First-principles data

Formula  Space group  Method  Average Gd-site bond length (7 nearest neighbors) [Å]
GdHO₂  P2₁/m  GGA-PBEsol  2.361